Computed values

Task: estimate the PBEsol result for sulfur atom replacing rhodium at the Σ3 [1-10](112) symmetric tilt grain boundary in RhAl of CsCl type (one solute atom per 0.87 nm²) (remark: not checked against measurements).
Answer: Rice-Wang change in work of separation per solute atom, solute at its most stable site on either fracture surface (negative if embrittling) -2.92 eV

Task: estimate the r2SCAN result for an O atom (bonded to 1 Ga and 3 Zn; 3.11 Å from the defect) at interstitial H (charge +1; as a hydroxyl; nearest metals Ga at 2.4 Å, In at 2.4 Å, In at 2.7 Å, Zn at 2.8 Å and Zn at 3.0 Å) in amorphous In-Ga-Zn oxide (In:Ga:Zn = 2:1:2) (remark: such values missed their lab check; a learned potential made the glass).
Answer: ¹⁷O C_Q 1.62 MHz and asymmetry parameter η of the electric field gradient tensor 0.65

Task: estimate the r2SCAN result for interstitial oxygen in bixbyite In$_2$O$_3$ in Ia-3 (net spin 1 μB at charge +1 and 0 μB at charge 0) (remark: from an extrapolated curve; such values missed their lab check).
Answer: Franck–Condon shift d$_{FC}$ in charge state +1, from the geometry of charge state 0 0.77 eV and Huang–Rhys S of the final charge state +1 after a vertical transition at the geometry of charge state 0 22

Task: estimate the DLPNO-CCSD(T)/CBS//B3LYP-D4 plus ωB97M-V/SMD solvation result for Si-Si bond breaking by HO$_2$⁻ in water via the O-O-preserving pathway for silicon modeled as a Si(SiH$_3$)(OH)$_2$-SiH$_3$ cluster (3 further explicit waters, etchant at 1 mol/L, associative path) (remark: this method missed its lab check).
Answer: Gibbs free energy of association of the separated reactants into the reactant complex at 25 °C -14.2 kJ/mol, ΔG‡(TS1) vs. separated reactants (Si–O formation, 25 °C) 16.7 kJ/mol, G$_{rel}$ of the intermediate (adduct, 25 °C, separated reactants as reference) -4.1 kJ/mol, Gibbs free energy of TS2 (Si–Si cleavage and H transfer) relative to the separated reactants at 25 °C 18.7 kJ/mol and Gibbs free energy of the product complex relative to the separated reactants at 25 °C -104.8 kJ/mol